Task: estimate the r2SCAN+rVV10 result for Mn5O8 (#12).
Answer: magnetic moment 0.00 μB/atom

Q: What does r2SCAN give for La3TiBi5 (#193)?
A: The magnetic moment is 0.00 μB/atom.

Q: What does HSE06 give for KCuSe (#129)?
A: The magnetic moment is 0.00 μB/atom.

Task: estimate the r2SCAN result for CoNiAs (#216).
Answer: magnetic moment 0.00 μB/atom

Task: estimate the r2SCAN+rVV10 result for K2SrI4 (#122).
Answer: magnetic moment 0.00 μB/atom

Q: What does r2SCAN give for O3-CoO2 (remark: the magnetic order is undecided)?
A: The magnetic moment is 0.00 μB/atom.

Task: estimate the PBE result for TmCuAs2 (#129) (remark: 4f moments left out).
Answer: magnetic moment 0.00 μB/atom

Task: estimate the r2SCAN result for MnCoH3 (#221).
Answer: magnetic moment 0.00 μB/atom

Q: What does PBE give for MoAl5 (#167)?
A: The magnetic moment is 0.00 μB/atom.

Task: estimate the HSE06 result for TlPO4 (Cmcm).
Answer: magnetic moment 0.00 μB/atom

Q: What does PBE give for VIrAl (#194)?
A: The magnetic moment is 0.00 μB/atom.

Task: estimate the r2SCAN result for MoO2(OH)2 (#42).
Answer: magnetic moment 0.00 μB/atom

Q: What does r2SCAN give for Cu4S5 (#194)?
A: The magnetic moment is 0.00 μB/atom.

Q: What does r2SCAN give for Na2MnP (#63)?
A: The magnetic moment is 0.00 μB/atom.

Task: estimate the r2SCAN+rVV10 result for β-HgS (#216).
Answer: magnetic moment 0.00 μB/atom

Task: estimate the r2SCAN result for TiTaNi4 (#123).
Answer: magnetic moment 0.00 μB/atom

Task: estimate the PBE result for CuS2 (P21).
Answer: magnetic moment 0.00 μB/atom

Q: What does PBE give for MgScAlO4 (P2/m)?
A: The magnetic moment is 0.00 μB/atom.

Q: What does PBE give for ZrNiGe (P63mc)?
A: The magnetic moment is 0.00 μB/atom.

Task: estimate the r2SCAN result for Li6NIBr2 (#12).
Answer: magnetic moment 0.00 μB/atom

Task: estimate the r2SCAN+U+rVV10 result for Co4I3Br3Cl2 (P2).
Answer: magnetic moment 0.00 μB/atom

Q: What does r2SCAN give for CsClO4 (#63)?
A: The magnetic moment is 0.00 μB/atom.

Task: estimate the r2SCAN+U result for VSiO3 (#161).
Answer: magnetic moment 0.00 μB/atom

Task: estimate the r2SCAN result for Li4SmTl3 (#46) (remark: 4f moments left out).
Answer: magnetic moment 0.00 μB/atom